First-principles data

Q: What does RPBE//rev-vdW-DF2 give for the surface reaction CH₂CCC* + O* ⟶ CHCCC* + OH* on the Ru(0001) slab?
A: The barrier height from the separately adsorbed reactants is 1.83 eV.

Q: What does rev-vdW-DF2//r2SCAN+rVV10 give for tetrakis(dimethylamido)hafnium adsorbed on a full inhibitor layer of pivalic acid (bound by tBuCOOH + OH* → C5H9O2* + H2O; 3.3 per nm²) on amorphous HfO₂ with 6.7 OH/nm² (in-plane cell area 1.19 nm²) (remark: not checked against measurements; one patch of a glass that a learned potential made)?
A: The molecular adsorption energy, E(surface + molecule) − E(surface) − E(molecule) is -0.55 eV.

Q: What does HSE06 on r2SCAN geometries give for an H atom (of a hydroxyl; nearest O at 0.986 and 1.73 Å; its O has Ga at 2.01 Å (which has 5 O), In at 2.18 Å (4 O)) at interstitial H (charge -1; as a hydroxyl; nearest metals Zn at 2.3 Å, Ga at 2.3 Å, In at 2.6 Å, Ga at 2.7 Å and Ga at 3.2 Å) in amorphous InGaZnO₄ (a-InGaZnO₄) (remark: such values missed their lab check, which had only other elements; a learned potential made the glass; it may ionize in a larger cell; metals trap two of the electrons, and in HSE06 such forms are almost never as stable as charge +1; includes a lasting rearrangement of the glass)?
A: The nuclear quadrupole coupling constant C_Q of ²H is 0.228 MHz and the EFG asymmetry parameter η is 0.07.

Q: What does r2SCAN+rVV10 give for a (101) superlattice of rutile TiO2 and SiO2 (1 and 3 cation planes in turn, stress-free, space group P21, the ideal rutile cell's axes) (remark: this method missed its lab check; functionals disagree on how polar it is; the cell is polar, so this may be a frozen ferroelectric's response; undoped rutile TiO2 comes out much too soft)?
A: The soft TO mode frequency for E ∥ a is 81 1/cm, the frequency of the soft mode polarized along b is 34 1/cm, the soft-mode frequency ωs in the c direction is 81 1/cm, the proportion of the ionic dielectric response along a arising from the soft phonon is 0.80, the soft-mode share of the b-axis lattice permittivity is 0.97 and the soft-mode dielectric strength normalised to the sum over all polar phonons (E ∥ c) is 0.36.

Task: estimate the r2SCAN result for iron on the indium site (Fe_In) in w-InN.
Answer: closest iron–nitrogen distance, charge state +3 1.78 Å, off-center displacement of Fe (charge state +3) 0.01 Å, closest iron–nitrogen distance, charge state +2 1.85 Å, off-center displacement of Fe (charge state +2) 0.01 Å, closest iron–nitrogen distance, charge state +1 1.94 Å and off-center displacement of Fe (charge state +1) 0.01 Å

Task: estimate the transition-state theory on optB88-vdW//r2SCAN+rVV10 result for MoOCl4 adsorbed on a full inhibitor layer of trimethoxy(propyl)silane (bound by Si(nPr)(OMe)3 → SiC5H13O2* + CH2O* + ½ H2; 2.0 per nm²) on bare molybdenum(110) (1.54 nm² periodic slab, gas held at 10 Pa) (remark: not checked against measurements; with estimated vibrations).
Answer: base-10 logarithm of the equilibrium fractional coverage of the intact adsorbate at 400 °C, without reactions 0.0

Task: estimate the r2SCAN+rVV10 result for free-standing single layer of 1T-HfS₂ with one Hf atom missing (remark: one charge is never the lowest in HSE06 (negative U); such values missed their lab check).
Answer: (+1/0) defect level above the top of the valence band -0.17 eV, (+1/0) defect level below the bottom of the conduction band 1.80 eV, ε(+1/0) vs. vacuum -6.88 eV, (0/−1) defect level above the top of the valence band 1.37 eV, (0/−1) defect level below the bottom of the conduction band 0.25 eV and ε(0/-1) vs. vacuum -5.34 eV

Task: estimate the harmonic transition-state theory on optB88-vdW//rev-vdW-DF2 result for the surface reaction CH₂CCH* + O* ⟶ CH₂CC* + OH* on the Cu(111) slab (remark: the same calculation in rev-vdW-DF2 missed its lab check on barriers).
Answer: base-10 logarithm of the per-site forward rate constant in s⁻¹ at 200 °C and unit coverages 5.6, base-10 logarithm of the per-site forward rate constant in s⁻¹ at 300 °C and unit coverages 6.9, base-10 logarithm of the per-site forward rate constant in s⁻¹ at 400 °C and unit coverages 7.8 and common logarithm of the rate constant of the back reaction in s⁻¹ per site, at 300 °C and unit coverages 5.5